Calculated properties

Formula  Symmetry  Case  Functional  Remark  Shortest W-Si distance (among the unstrained crystal's neighbours, at the highest stress) [Å]  Longest W-Si distance (among the unstrained crystal's neighbours, at the highest stress) [Å]  Shortest Si-Si distance (among the unstrained crystal's neighbours, at the highest stress) [Å]  Longest Si-Si distance (among the unstrained crystal's neighbours, at the highest stress) [Å]
WSi2  I4/mmm  C11b crystal stretched along [001] under a constant background P = −2 GPa, stress and strain given as increments from the hydrostatic state, all other stress increments relaxed to zero  r²SCAN  past the first instability in r2SCAN  2.63  3.14  2.82  2.82